formula  symmetry  functional  magnetic moment per atom [μB/atom]
AcOI  P4/nmm, tetragonal  r²SCAN+rVV10  0.0
K3Ag3As2  R-3m, rhombohedral  r²SCAN  0.0
LaCuZnP2  P3m1, trigonal  r²SCAN  0.0
CsWAsO6  P4_122, tetragonal  r²SCAN  0.0
ordered CaMg1.5Zn0.5  P6_3/mmc, hexagonal  r²SCAN  0.0
TeO2  P3_121, trigonal  r²SCAN  0.0
Li2MgPt4Zn  P-6m2, hexagonal  r²SCAN  0.0
Y5AlGe2  Cmcm, orthorhombic  r²SCAN  0.0
ScTiTaO6  Pc, monoclinic  r²SCAN  0.0
YAs2O4Cl  Amm2, orthorhombic  r²SCAN+rVV10  0.0
NH3F  R-3m  rev-vdW-DF2  0.0
TlAuSe  Cmcm, orthorhombic  r²SCAN+rVV10  0.0
TlLaSe4  P4/nbm, tetragonal  r²SCAN  0.0
NiTaTe5  Cmcm  r²SCAN+rVV10  0.0
KBi2Po2  R-3m, rhombohedral  r²SCAN+rVV10  0.0
ThCuGeP  P4/nmm, tetragonal  r²SCAN  0.0
TiNb3W2O7  Pmmm  r²SCAN  0.0
NaPbSbS3  Cm, monoclinic  r²SCAN+rVV10  0.0
Bi2Te  P-3m1, trigonal  r²SCAN+rVV10  0.0
CaTaB4  P6/mmm, hexagonal  GGA-PBEsol  0.0
ZnGaON  Pmn2_1, orthorhombic  r²SCAN+rVV10  0.0
Sc2Ni4CdPb  P4/mmm, tetragonal  r²SCAN  0.0
NaAuBr2  Pmmn  HSE  0.0
PdBe12  I4/mmm, tetragonal  r²SCAN  0.0